DFT results

At the r²SCAN molecular dynamics level, the recoil ejection of HfCl from the surface of aminated monoclinic HfO2(001), with 3.8 bridging NH2 and 3.8 bridging OH per nm², then modified (NH2 replaced by Cl: 3.8 per nm²) (single trajectory, E_recoil = 14.53 eV, HfCl with its bridging ligands kicked collectively along the outward normal, 5 Hf–O + 1 Cl–Hf bonds to the surface, Hf depth 2.26 Å below the top atom, cell area 1.06 nm², 0 K, leaving fragment = kicked atoms + ligands still attached − any lost) (remark: may be off, as the trajectory didn't conserve energy well) shows an upward displacement of the departing fragment at t = 173.23 fs of 3.51 Å, an upward displacement of the departing fragment at t = 228.42 fs of 4.01 Å, an upward displacement of the departing fragment at t = 277.06 fs of 4.50 Å and an upward displacement of the departing fragment at t = 323.53 fs of 5.01 Å.